{"compound": "amorphous In-Zn oxide (In:Zn = 5:1)", "system": "O atom (bonded to 4 In; 3.40 Å from the defect) at an O vacancy holding one H (charge +1; as H on metal; the missing O was bonded to 4 In; nearest metals In at 2.1 Å, In at 2.2 Å, In at 2.2 Å, In at 2.4 Å and In at 3.8 Å)", "method": "LAK on r²SCAN geometries", "remark": "such values missed their lab check; a learned potential made the glass; includes a lasting rearrangement of the glass", "¹⁷O C_Q [MHz]": 2.45}
{"compound": "gallium(III) arsenide", "system": "Be_Ga–Ga_As center, charge -1, C3v symmetry, local vibrational mode: the highest of 2, 2-fold degenerate", "method": "PBEsol at r²SCAN's lattice", "harmonic mode frequency ω (64-site supercell, Brillouin zone sampled at one point) [cm^-1]": 539}
{"compound": "Ni(CH3N(CH3)CH2CHN(CH3)CH3) adsorbed on Ni/Si-terminated NiSi(010) (axes b < a < c)", "method": "rev-vdW-DF2", "remark": "this method missed its lab check", "formation energy relative to Ni(s), CH4(g), NH3(g) and H2(g) [eV]": 3.43}
{"compound": "cubic indium(III) phosphide", "space_group": "F-43m, No. 216", "system": "uniaxial tension along [100] superimposed on a constant hydrostatic pressure of 4 GPa, other stress components relaxed, stress and strain relative to the hydrostatic state", "method": "DFT-r2SCAN", "remark": "past the first instability in r2SCAN", "transverse strain along [010] at 25% tensile strain [%]": -6.9}
{"compound": "a shorted capacitor of polar (Pca21) Hf0.5Zr0.5O2 (001) between Ta-ended TaN(111) electrodes", "system": "8 cation planes thick, ordered alloy, rock-salt TaN strained to fit the film, abrupt single-domain model, polarization counted from cubic fluorite, with 1 O removed for each outermost cation at its top interface, polarized away from the top interface", "method": "PBEsol on r²SCAN+rVV10 geometries", "remark": "not checked against measurements; an electrode reconstructed in the reference capacitor; includes any change in the interface's reconstruction", "energy relative to the stoichiometric interface (O2 reference at 0 K, uncorrected) [eV per O removed]": 4.74}
{"compound": "amorphous indium-gallium oxide (2:1 In:Ga)", "system": "H atom (neighbours Ga at 1.53 Å (which has 3 O), In at 2.38 Å (5 O); nearest O at 2.40 and 2.57 Å) at an O vacancy holding one H (charge -1; as H on metal; the missing O was bonded to 2 In and 2 Ga; nearest metals In at 1.6 Å, In at 2.0 Å, Ga at 2.2 Å, Ga at 3.0 Å and Ga at 3.3 Å)", "method": "HSE06 on r²SCAN geometries", "remark": "such values missed their lab check, which had only other elements; a learned potential made the glass; it may ionize in a larger cell; metals trap two of the electrons, and in HSE06 such forms are almost never as stable as charge +1; includes a lasting rearrangement of the glass", "²H quadrupole coupling constant C_Q [MHz]": 0.087, "electric-field-gradient (EFG) asymmetry η": 0.06}
{"compound": "clean (0001) face of Al2O3 in the alpha phase", "system": "N atom (bonded to 2 C and Zr, and to Al of the surface; one of 2 alike) of intact adsorbed ZrCp(NMe2)3, surface coverage 0.73 nm⁻²", "method": "r²SCAN ΔSCF on r²SCAN+rVV10 geometries", "remark": "not checked against measurements; partly dissociated, with a bond stretched by over 18%; at best metastable, as a reacted form is lower", "N 1s core-level shift (CLS) vs. gas-phase CpZr(NMe2)3 N bonded to 2 C and Zr, mean of 3 alike atoms [eV]": 0.48, "initial-state part of the N 1s shift (relative to N bonded to 2 C and Zr in gaseous ZrCp(NMe2)3, a mean over 3 such atoms) [eV]": 1.09, "final-state (screening) part of the N 1s shift (relative to N bonded to 2 C and Zr in gaseous ZrCp(NMe2)3, a mean over 3 such atoms) [eV]": -0.61}
{"compound": "aluminum nitride", "system": "Si_Al–V_Al center, charge +1, C1 symmetry, local vibrational mode: the only one, mainly a stretch of N-Si", "method": "DFT-r2SCAN", "remark": "the ground state's spin is unsure; may lie within the host's longitudinal optical band", "harmonic vibrational frequency [cm^-1]": 912}
{"compound": "GeO2-covered Ge(001)", "system": "Ge dangling bond (backed by three Ge) (charge -1; 0.6 Å into the Ge from the interface; nearest its centre are Ge at 0.0 Å, Ge at 2.5 Å and Ge at 2.5 Å) in a stack", "method": "PBEsol on HSE06 geometries", "remark": "atoms' shifts narrowly missed their lab check; one small model of the interface", "initial-state O 1s binding energy shift due to the defect, for a single atom 3.7 Å from the defect centre [eV]": -0.39, "initial-state contribution to the defect-induced Ge 2p binding-energy shift ΔE_B of an individual atom 3.8 Å from the defect center (algebraically lower of 2 distinct shifts at that distance) [eV]": -0.25, "initial-state Ge 2p core-level shift (CLS) in binding energy due to the defect for a single atom at 3.8 Å from its centre (higher in value of 2 inequivalent sites there) [eV]": -0.18, "defect-induced initial-state Ge 2p binding-energy shift averaged over 2 atoms 4.0 Å from the defect center [eV]": -0.23, "initial-state Ge 2p binding energy shift due to the defect, for a single atom 4.2 Å from the defect centre [eV]": -0.25, "initial-state contribution to the defect-induced Ge 2p binding-energy shift ΔE_B of an individual atom 4.3 Å from the defect center (algebraically lower of 2 distinct shifts at that distance) [eV]": -0.25}
{"compound": "tetragonal HfO2 in P42/nmc with Al at 6.25% and Gd at 6.25% of the cation sites and O vacancies at 3.12% of the O sites for charge neutrality", "system": "fully relaxed, single Hf28Al2Gd2O62 SQS", "method": "r²SCAN+rVV10", "remark": "the tetragonal cell is distorted, and is tetragonal only on average", "volume per cation [Å3]": 33.19}
{"compound": "Cl diffusion along the Σ19 (116)[1-10] symmetric tilt grain boundary in bcc Mo", "method": "DFT-PBEsol", "remark": "the same calculation in r2SCAN missed its lab check", "substitutional chlorine energy relative to the most stable chlorine state there [eV]": 1.00, "energy of the Cl interstitial/interstitialcy relative to the lowest-energy Cl configuration there [eV]": 0.00}
{"compound": "additional molybdenum atom in the amorphous GeO2 matrix", "system": "charge state q = 0, lowest-energy site per supercell, averaged over supercells", "method": "DFT-r2SCAN", "remark": "not checked against measurements; a learned potential made the glass", "solution energy relative to bulk Mo [eV]": 0.20}